Crystal & Space group & System & Functional & Remark & Result \\
\hline
MoV$_3$ & Fm-3m, #225 & - & r2SCAN meta-GGA & - & polycrystalline longitudinal sound velocity 5.851 km s⁻¹; transverse acoustic velocity v$_T$ in polycrystalline form 2.056 km s⁻¹; Θ$_D$ (elastic) 289.7 K \\
Ag2PbZrS2Se2 & C2 & - & HSE06 hybrid DFT & doubtful: it relaxed to a cell whose proportions differ from the given one's by over 8% & theoretical E$_{gap}$ 1.71 eV \\
ordered BaFeRhAs$_{1.5}$P$_{0.5}$ & C2, #5 & - & MACE-MPA-0 (machine-learned potential) & - & G$_H$ 30.32 GPa; isotropic Young's modulus in the Voigt–Reuss–Hill (VRH) scheme 79.18 GPa; Poisson's ratio (Voigt–Reuss–Hill average) 0.306; polycrystalline longitudinal sound velocity 3.991 km s⁻¹; transverse acoustic velocity v$_T$ in polycrystalline form 2.111 km s⁻¹; Θ$_D$ (elastic) 255.9 K \\
Ga$_2$ZnSc$_3$ & P4/mmm, #123 & - & DFT (PBEsol) & - & average volume per atom 18.1 Å^3/atom \\
ordered ZnGeP$_{1.5}$Sb$_{0.5}$ & C2, #5 & - & HSE06 hybrid DFT & without LO-TO splitting & highest phonon wavenumber at q = 0 (without LO–TO splitting) 382 cm-1 \\
Zn2Cd3S3Se2 & R3m & - & DFT-LDA & - & theoretical E$_{gap}$ 0.58 eV \\
CoTiGe & P6$_3$/mmc, #194 & - & HSE06 hybrid DFT & doubtful: a missing or small moment may come from starting with too little spin, or none & E$_f$ -0.38 eV atom⁻¹ \\
ordered Mg$_{0.6}$Zn$_{0.2}$Cd$_{0.2}$ & Imm2, #44 & - & rMS-RPBEl & - & density of states within about 0.2 eV of the Fermi energy 0.314 states/eV per atom \\
PbSi$_3$O$_8$ & P2/m, #10 & - & SCAN+rVV10 & - & theoretical E$_{gap}$ 1.68 eV \\
GaLaSe$_2$ & R-3m, #166 & - & WC & - & E$_f$ -1.32 eV atom⁻¹ \\
ordered LiMg$_{0.5}$Zn$_{0.5}$Bi & P-4m2, #115 & on the lattice of Li2MgZnSb2 & DFT (PBEsol) & - & softest optical mode frequency at q = 0 (negative if unstable) 32.71 cm-1 \\
ordered BeHg$_{0.5}$Zn$_{0.5}$S$_2$ & Cm, #8 & - & r²SCAN+SOC & doubtful: it includes the strain energy of another functional's geometry & E$_f$ -0.83 eV atom⁻¹ \\
Hf2NiAg & Fm-3m & - & PET-OMat-S (machine-learned potential) & - & G$_H$ 21.93 GPa; isotropic Young's modulus in the Voigt–Reuss–Hill (VRH) scheme 62.28 GPa; elastic tensor component C$_{11}$ 148.1 GPa; elastic tensor component C$_{12}$ 120.9 GPa; elastic tensor component C$_{44}$ 30.25 GPa; Poisson's ratio (Voigt–Reuss–Hill average) 0.420 \\
NiIrGe$_4$ & P4/mmm, #123 & - & MACE-MPA-0 (machine-learned potential) & - & elastic tensor component C$_{44}$ 29.72 GPa; Poisson's ratio (Voigt–Reuss–Hill average) 0.388; polycrystalline longitudinal sound velocity 4.316 km s⁻¹; transverse acoustic velocity v$_T$ in polycrystalline form 1.845 km s⁻¹; Θ$_D$ (elastic) 242.2 K \\
In2GaAl2N5 & I-4m2 & - & DFT (PBEsol) & - & softest optical mode frequency at q = 0 (negative if unstable) 88.98 cm-1 \\
Mg2ZnN2 & C2/m & - & r²SCAN+D3(BJ) & - & average volume per atom 13.0 Å^3/atom \\